DFT results

[r²SCAN+U+rVV10 shifted to the HSE06 gap] NiO2 [P63mc, No. 186]: refractive index at long wavelengths = 2.97, electronic permittivity = 8.84, refractive index at 589 nm = 3.36, birefringence at long wavelengths = 0.660, birefringence at 589 nm = 0.812, onset of direct absorption at 1 per μm = 2.78 eV
[r²SCAN shifted to the HSE06 gap] Tl2Mg2Mo3O12 [P213]: refractive index at long wavelengths = 1.97, electronic permittivity = 3.87, refractive index at 589 nm = 2.02, Abbe number = 27, onset of direct absorption at 1 per μm = 5.24 eV, calculated onset above band gap = 0.01 eV